compound & functional & specific interface energy γi [J/m²] \\
\hline
Yb3Si5 contact to AlP(001) & DFT-r2SCAN & 0.04 \\